Computed values

| Formula | Case | Theory | Remark | Result |
|---|---|---|---|---|
| amorphous 4:1:1 indium-gallium-zinc oxide | In atom (bonded to 6 O; 2.16 Å from the defect) at an O vacancy (charge +2; the missing O was bonded to 2 In and 1 Ga; nearest metals In at 2.1 Å, In at 2.2 Å, Ga at 2.2 Å, In at 3.2 Å and In at 3.9 Å) | r2SCAN | such values missed their lab check, which had only other elements; a learned potential made the glass | ¹¹⁵In NQCC (C_Q) 203 MHz; electric-field-gradient (EFG) asymmetry η 0.68 |
| amorphous 4:2:3 indium-gallium-zinc oxide | In atom (bonded to 6 O; 3.67 Å from the defect) at interstitial H (charge +1; as a hydroxyl; nearest metals Zn at 2.3 Å, In at 2.6 Å, In at 2.6 Å, Zn at 2.6 Å and In at 3.0 Å) | r2SCAN | such values missed their lab check, which had only other elements; a learned potential made the glass; the structure isn't a minimum in HSE06; includes a lasting rearrangement of the glass | ¹¹⁵In NQCC (C_Q) -224 MHz; electric-field-gradient (EFG) asymmetry η 0.35 |
| amorphous In-Ga oxide (In:Ga = 1:1) | In atom (bonded to 5 O; to 6 O without the defect; 2.33 Å from the defect) at an O vacancy (charge 0; the missing O was bonded to 1 In and 2 Ga; nearest metals Ga at 1.5 Å, Ga at 1.6 Å, In at 2.3 Å, In at 3.5 Å and Ga at 3.6 Å) | LAK on r2SCAN geometries | such values missed their lab check, which had only other elements; a learned potential made the glass; includes a lasting rearrangement of the glass | ¹¹⁵In NQCC (C_Q) 314 MHz |
| amorphous phase of InGaZnO<sub>4</sub> (3 K/ps quench) | In atom (bonded to 6 O at 2.05 to 2.30 Å), defect-free, quenched sample 4 | r2SCAN with semicore states | such values missed their lab check, which had only other elements; a learned potential made the glass | ¹¹⁵In NQCC (C_Q) -116 MHz |
| amorphous 2:1:1 indium-gallium-zinc oxide | In atom (bonded to 5 O; 3.89 Å from the defect) at an O vacancy holding two H (charge +2; as one H on metal and a hydroxyl; the missing O was bonded to 1 In, 1 Ga and 2 Zn; nearest metals In at 1.8 Å, Zn at 2.0 Å, Zn at 2.2 Å, Ga at 2.4 Å and Zn at 3.6 Å) | HSE06 on r2SCAN geometries | such values missed their lab check, which had only other elements; a learned potential made the glass | ¹¹⁵In NQCC (C_Q) 326 MHz |
| amorphous 3:1:2 indium-gallium-zinc oxide | In atom (bonded to 6 O; 3.86 Å from the defect) at interstitial H (charge +1; as a hydroxyl; nearest metals Zn at 2.2 Å, Ga at 2.5 Å, In at 2.6 Å, In at 2.9 Å and In at 2.9 Å) | r2SCAN | such values missed their lab check, which had only other elements; a learned potential made the glass | ¹¹⁵In NQCC (C_Q) -182 MHz; electric-field-gradient (EFG) asymmetry η 0.80 |
| amorphous 3:2:1 indium-gallium-zinc oxide | In atom (bonded to 6 O at 2.12 to 2.28 Å), defect-free, quenched sample 2 | r2SCAN with semicore states | such values missed their lab check, which had only other elements; a learned potential made the glass; the sign means little, as η is near 1 | ¹¹⁵In NQCC (C_Q) 153 MHz |
| amorphous In-Zn-O with In:Zn = 2:1 | In atom (bonded to 4 O; 3.36 Å from the defect) at interstitial H (charge -1; as H on metal; nearest metals In at 1.9 Å, In at 1.9 Å, In at 3.0 Å, In at 3.1 Å and In at 3.4 Å) | r2SCAN | such values missed their lab check, which had only other elements; a learned potential made the glass; the structure isn't a minimum in HSE06; usually not the lowest form at this charge | ¹¹⁵In NQCC (C_Q) -232 MHz; electric-field-gradient (EFG) asymmetry η 0.09 |